compound; case; method; remark; result
Ge(001)-(2×1)-H surface; reaction GaCH3(g) + H* → GaH(CH3)* (insertion in a surface bond) at a surface Ge atom, cell cross-section 2.56 nm² parallel to the surface; HSE06-D3(BJ)//r²SCAN+rVV10; "not checked against measurements; a lower path may exist"; "activation barrier from the adsorbed state 0.83 eV; relative energy of the transition state (zero = separated reactants) 0.11 eV; reverse barrier 1.60 eV"
α-cristobalite SiO2(101) with 4.9 NH2 per nm²; etch step (*O)3Si(NH2) + HCl(g) → (*O)3SiCl + NH3(g) (HCl replacing NH2), computational cell spanning 1.63 nm² in the surface plane; rev-vdW-DF2//r²SCAN+rVV10; "r2SCAN+rVV10 missed its lab check on barriers; a higher saddle may lie on the way; a lower path may exist; a proton is already shared or passed in the adsorbed state; the saddle covers only a later part of the step; the surface is metastable, as it has a lower form"; energy barrier from the adsorbed reactants to the transition state 1.23 eV
fluorinated β-Ga2O3(010) with 11.6 F/nm²; ligand transfer F* + PCl3 → Cl* + PFCl2, which hands Cl to a top Ga atom (originally bonded to 3 F and 2 O), simulation cell with a 1.37 nm² cross-section parallel to the surface; r²SCAN+rVV10; "this method missed its lab check on barriers; the surface is metastable, as it has a lower form"; "intrinsic activation energy (relative to the adsorbed reactant) 0.57 eV; apparent activation barrier relative to the separated reactants -0.29 eV; reverse activation barrier relative to the adsorbed products 0.87 eV"
InF3(01-12) facet; ligand transfer F* + SOCl2 → Cl* + SOFCl, which hands Cl to a top In atom (originally bonded to 6 F), simulation cell with a 1.17 nm² cross-section parallel to the surface; ωB97M-V//r²SCAN+rVV10; "r2SCAN+rVV10 missed its lab check on barriers; the barrier may be largely the molecule's release from another site"; "intrinsic activation energy (relative to the adsorbed reactant) 0.74 eV; apparent activation barrier relative to the separated reactants 0.09 eV; reverse activation barrier relative to the adsorbed products 0.75 eV; overall energy barrier, desorption included (largest energy rise from any state to any later state) 0.74 eV"
hydroxylated (0001) surface of hexagonal La2O3 with 10.0 OH groups per nm²; "reaction O-H* + O-Zr(C5H5)(NMe2)2* → (O)2Zr(C5H5)(NMe2)* + HNMe2 (later ligand exchange; following O-H* + ZrCp(NMe2)3 → O-Zr(C5H5)(NMe2)2* + HNMe2; the grafted Zr is bonded to one O and one OH of the surface), cell cross-section 1.20 nm² parallel to the surface"; r²SCAN+rVV10; "this method missed its lab check on barriers; may be largely strain; other bonds change too"; "ΔE‡ (from the start of the path) 0.21 eV; Ea,rev (from adsorbed products) 0.41 eV"
clean InAs(001)-β2(2×4); "reaction CCl4(g) → CCl3* + Cl* (dissociative adsorption; CCl3 goes to the As atom and Cl to the In atom) at a threefold atom at the trench's edge and the dimer atom that it bears (bare In and bare As), 2.96 nm² cell"; RPBE//r²SCAN+rVV10; "r2SCAN+rVV10 missed its lab check on barriers; its electronic state is in doubt"; "activation barrier from the adsorbed state 0.39 eV; relative energy of the transition state (zero = separated reactants) 0.65 eV; reverse barrier 1.77 eV; Ea,overall (largest energy increase from any state to a later one) 0.65 eV"
clean (2×2)-reconstructed InN(0001) with indium adatoms; "reaction CH4(g) → CH3* + H* (dissociative adsorption; CH3 goes to the In rest atom and H to the In adatom) at an adatom and the nearest rest atom (bare In and bare In), cell cross-section 1.30 nm² parallel to the surface"; rev-vdW-DF2//r²SCAN+rVV10; "r2SCAN+rVV10 missed its lab check on barriers; its electronic state is in doubt; the path was followed in a higher electronic state; the surface has already gained unpaired spins"; "activation barrier from the adsorbed state 1.70 eV; Ea,overall (largest energy increase from any state to a later one) 1.70 eV"
vitreous TiO2; reaction Ti-O + H2S → Ti-SH + H-O of one molecule with one Ti-O bond, one representative bond, d(Ti–O) = 2.17 Å, forming ∠Ti–O–Ti = 102° and 112°, attacked Ti bound to 6 O, leaving O to 3 Ti; r²SCAN on r²SCAN+rVV10 geometries; "barely checked against measurements; a learned potential made the glass; other bonds change too; probably about 0.2 eV too low, to judge by coupled cluster on molecules; the search is unsure in glasses with a metal; next to no barrier is left with zero-point energy; the attacked bond doesn't fully break"; activation energy Ea from the lowest-energy pre-reaction state at the bond 0.12 eV